Calculated properties

When Zr₂HfC₃ (I4/mmm) is calculated with MACE-MPA-0 (machine-learned potential), the cell volume per atom is 13.0 Å^3/atom.

When ordered Mg₀.₇₅Zn₀.₂₅O (P4/mmm) is calculated with DFT-PBEsol, the static k value is 12.7.

When TaNdO₄ (P2/c) (biaxially strained by -2% in the (010) plane) is calculated with DFT-PBEsol, the largest atomic spin magnetic moment is 2.806 μ_B and the mean in-plane stress σ_∥ (positive = tensile) is -6.384 GPa.

We ran DFT-PBEsol on 2H-WTe₂ (uniaxially strained by +1.5% along [1-100], zero transverse strain) and found that its computed lowest direct bandgap is 0.839 eV.